Within hybrid DFT (HSE06), the (001) surface of Ag2S (P212121) (10.6 Å film) (remark: doubtful: it includes the strain energy of another functional's geometry) is found to have a surface energy γ of 0.30 J/m^2.

Within DFT-LDA, the (010) surface of Y₅S₆ (C2/m, No. 12) (5.8 Å film) (remark: doubtful: it includes the strain energy of another functional's geometry) is found to have a surface energy γ of 1.76 J/m^2.

Within DFT (r2SCAN), the (11-20) surface of Hf4AuGaN2 (P-6m2) (4.8 Å film) is found to have a surface energy γ of 1.95 J/m^2.

The (110) surface of RbCl₂F (P4/mmm, No. 123) (16.8 Å film) was studied in DFT (r2SCAN), where its surface energy γ equals 0.11 J/m^2.

Within DFT (PBEsol), the (100) surface of In₅PAs₂Sb₂ (I-4m2, No. 119) (4.4 Å film) is found to have a surface energy γ of 0.43 J/m^2.

Within r2SCAN+SOC, the (010) surface of Hg₂Zn₂S₃Se (Cm, No. 8) (10.0 Å film) (remark: doubtful: it includes the strain energy of another functional's geometry) is found to have a surface energy γ of 0.29 J/m^2.

The (100) surface of Pd7Au5 (C2/m) (12.8 Å film) was studied in EAM (force field), where its surface energy γ equals 1.28 J/m^2.

The (010) surface of Ag₇Zn₂Ga₂ (Imm2, No. 44) (17.6 Å film) was studied in hybrid DFT (HSE06) (remark: doubtful: it includes the strain energy of another functional's geometry), where its surface energy γ equals 0.82 J/m^2.

Within DFT (r2SCAN), the (11-20) surface of V₂Mn₃CoSi₂ (R3m, No. 160) (7.9 Å film) (remark: doubtful) is found to have a surface energy γ of 2.42 J/m^2.

The (010) surface of TeSe (P212121) (16.4 Å film) was studied in DFT (r2SCAN) (remark: doubtful: it includes the strain energy of another functional's geometry), where its surface energy γ equals 0.11 J/m^2.

The (11-20) surface of SrAuP (P-6m2, No. 187) (10.6 Å film) was studied in PBEsol+D3 (remark: doubtful: it includes the strain energy of another functional's geometry), where its surface energy γ equals 1.15 J/m^2.

Within r2SCAN+D3(BJ), the (100) surface of TiPtO₄ (I4₁md, No. 109) (9.7 Å film) is found to have a surface energy γ of 1.62 J/m^2.

The (110) surface of Ag₈Zn₂Ga (C2/m, No. 12) (7.8 Å film) was studied in r2SCAN+SOC (remark: doubtful: it includes the strain energy of another functional's geometry), where its surface energy γ equals 1.06 J/m^2.

The (001) surface of Pd₃Cu₂ (P4/mmm, No. 123) (9.0 Å film) was studied in DFT (PBEsol), where its surface energy γ equals 1.88 J/m^2.

The (11-20) surface of V₃AgS₆ (R-3, No. 148) (10.9 Å film) was studied in DFT (r2SCAN) (remark: doubtful: the reference from which the result counts may be unsound), where its surface energy γ equals 0.20 J/m^2.

The (10-10) surface of Zr₂CuZn₆ (P-3m1, No. 164) (9.3 Å film) was studied in hybrid DFT (HSE06) (remark: doubtful: it includes the strain energy of another functional's geometry), where its surface energy γ equals 1.43 J/m^2.